compound, case, theory, remark, result
MoOCl4* + H* → MoOCl3* + HCl* on Mo(321) predosed to 10.8 H per nm², 1.11 nm² cell, harmonic transition-state theory on r²SCAN+rVV10//rev-vdW-DF2, "the same calculation in rev-vdW-DF2 missed its lab check on clean surfaces' barriers; it may split as it lands; close to its periodic image, so may depend on the cell's size; the path's real top is probably higher; only an estimate, as no saddle converged; may be too fast, as any rise to the separated fragments isn't counted; further bonds break past the saddle", "log10 of the forward rate constant in s⁻¹ at 200 °C, per site at unit coverages 4.1; log10 of the forward rate constant in s⁻¹ at 300 °C, per site at unit coverages 5.9; log10 of the forward rate constant in s⁻¹ at 400 °C, per site at unit coverages 7.2"
surface reaction N2H4(ads) → 2 NH2(ads) on Ru(0001) with CO preadsorbed at a coverage of 9.8 nm⁻², 1.02 nm² cell, harmonic transition-state theory on r²SCAN+rVV10//rev-vdW-DF2, the same calculation in rev-vdW-DF2 missed its lab check on clean surfaces' barriers, "log10 k_fwd (s⁻¹) at 200 °C 4.9; log10 k_fwd (s⁻¹) at 300 °C 6.4; log10 k_fwd (s⁻¹) at 400 °C 7.5; log10 of the reverse rate constant in s⁻¹ at 300 °C, per site at unit coverages -5.0"